Calculations on the initial uptake of dichlorobis(cyclopentadienyl)hafnium with no inhibitor on native tungsten oxide, modeled as amorphous WO3 with 4.1 OH groups per nm², relative to amorphous SiO2 with 4.1 OH groups per nm² (under 10 Pa of precursor) with transition-state theory on HSE06-D3(BJ)//r²SCAN+rVV10 (no better than guessing on published processes) (remark: r2SCAN+rVV10 missed its lab check on sticking probabilities; first steps on ideal surfaces, not a film's selectivity; one patch of a glass that a learned potential made; the limits are for a further step that takes 1 s or no time; the reference surface relaxed to a lower form; the slab has a lower form; this approach missed its lab check on selectivity; uptake on SiO2 may be too low; uptake on oxidised W may be too low) yield a lower limit of log10 of the uptake rate on oxidised W over that on SiO2 at 150 °C of -0.1, a lower limit of log10 of the uptake rate on oxidised W over that on SiO2 at 350 °C of 1.9, an upper limit of the common logarithm of the ratio of the uptake rate on oxidized tungsten to that on SiO2 at 150 °C of 1.7 and an upper limit of the common logarithm of the ratio of the uptake rate on oxidized tungsten to that on SiO2 at 350 °C of 3.2.